DFT results

| Compound | System | Theory | Remark | Shift in the average binding-energy separation (O 1s minus In 3d) with respect to crystalline In2O3 [eV] | Shift in mean XPS binding energy difference (O 1s − Ga 2p), referenced to crystalline β-phase Ga2O3 [eV] | Shift in the average binding-energy separation (O 1s minus Zn 2p) with respect to crystalline ZnO [eV] |
|---|---|---|---|---|---|---|
| a-InGaZnO (In:Ga:Zn = 2:2:1) | defect-free, melt-quenched sample 8 | HSE06 ΔSCF on r2SCAN geometries | such values missed their lab check; a learned potential made the glass | 0.10 | -0.31 | -0.20 |